formula	case	theory	remark	result
elementary step cyclo[CH2CH2CH2CH2CH]_ads → cyclo[CH2CH2CH2CHCH]_ads + H_ads at the Si-terminated Mo3Si(110) surface	-	r²SCAN+rVV10//rev-vdW-DF2	not checked against measurements	reaction energy with each species adsorbed separately 0.71 eV
Mo(110) with 0.9 Cl per nm² on its terrace	etch step *MoCl2 + *Cl → MoCl3(g) (the Mo is an adatom, and takes Cl from the terrace), 1.12 nm² cell	r²SCAN+rVV10	not checked against measurements	reaction energy to the adsorbed product in its lowest form found 0.73 eV
BCl3(ads) → BCl2(ads) + Cl(ads) on the Co(0001) surface	-	r²SCAN+rVV10//rev-vdW-DF2	not checked against measurements	reaction energy with each species adsorbed separately -0.62 eV
otherwise clean mixed-dimer InP(001)-(2×4) surface	reaction H* + H* → H2(g) (recombinative desorption) at the two atoms of one dimer (In-H and P-H), cell cross-section 2.77 nm² parallel to the surface	rev-vdW-DF2//r²SCAN+rVV10	not checked against measurements	ΔE to the non-interacting products (reaction energy) 0.20 eV; ΔE_rxn (adsorbed products, before desorption) 0.17 eV; product desorption energy 0.03 eV
elementary step SiH3Cl* + * → SiH3* + Cl* on NbSi2(10-12) with Si termination	-	r²SCAN+rVV10//rev-vdW-DF2	not checked against measurements	reaction energy with each species adsorbed separately -0.70 eV
reaction Al(CH3CH(CH2)CH3)(iPr-amd)* → Al(CH3CH(CH2)CH3)* + iPr-amd* on Al-terminated θ-CuAl2(001)	iPr-amd: N,N'-diisopropylacetamidinate	rev-vdW-DF2	this method puts whole depositions too far uphill	reaction energy with each species adsorbed separately 0.18 eV
the reaction Al(Me-amd)Cl* → AlCl* + Me-amd* on Al-terminated RuAl(100)	Me-amd: N,N'-dimethylacetamidinate	RPBE//rev-vdW-DF2	this method puts whole depositions too far uphill	reaction energy with each species adsorbed separately -0.13 eV
the reaction Al(CH2CHCH2)(N(CH3)2)* → Al(CH2CHCH2)* + N(CH3)2* on Al/Co-terminated CoAl(110)	-	optB88-vdW//rev-vdW-DF2	this method puts whole depositions too far uphill	reaction energy with each species adsorbed separately 0.35 eV
SiClF2* → SiF2* + Cl* on Co/Si-terminated CoSi(100)	-	RPBE//rev-vdW-DF2	not checked against measurements	reaction energy with each species adsorbed separately 0.14 eV
formation of Al* and Br* from AlBr* on an Al3Ti(110) slab with Al termination	-	optB88-vdW//rev-vdW-DF2	this method puts whole depositions too far uphill	reaction energy with each species adsorbed separately 0.22 eV
amorphous SiO2 with 4.1×10¹⁴ OH/cm²	reaction OH* + ethanedithiol → C2H5S2* + H2O (ethanedithiol = 1,2-ethanedithiol), cell footprint 1.45 nm²	rev-vdW-DF2//r²SCAN+rVV10	not checked against measurements; one patch of a glass that a learned potential made; the slab has a lower form	adsorbed-product state energy with respect to the isolated reactants -0.25 eV; ΔE, separated reactants → separated products 0.38 eV; overall reaction energy, separated reactants to separated products (annealed surface) 0.23 eV; by-product desorption energy 0.64 eV
CH3NCH2* ⟶ CH2NCH2* + H* at the Si-terminated (011) facet of PtSi (lattice constants b < a < c)	-	r²SCAN+rVV10//rev-vdW-DF2	not checked against measurements	reaction energy with each species adsorbed separately 0.31 eV